Calculated properties

crystal  symmetry  method  result
monoclinic Sr2Cu4Zn5  C2/m  DFT-r2SCAN  DOS at the Fermi level 0.40 per eV per atom
monoclinic C7H4BrN  P21/c  r2SCAN+rVV10  me* 3.80 m₀
rhombohedral YIr3Si7  R-3c  DFT-r2SCAN  yttrium 4d occupation number per atom 2.1; centre of gravity of the occupied Y 4d states with respect to the Fermi energy -4.45 eV; iridium 5d occupation number per atom 8.0; centre of gravity of the occupied Ir 5d states with respect to the Fermi energy -4.72 eV; silicon 3p occupation number per atom 2.7; centre of gravity of the occupied Si 3p states with respect to the Fermi energy -5.49 eV
monoclinic Ba2AmTaO6  C2/m  DFT-r2SCAN  magnitude of the Am spin magnetic moment with spin-orbit coupling 5.17 μB; net spin moment μS from a spin-orbit calculation 5.84 μB per formula unit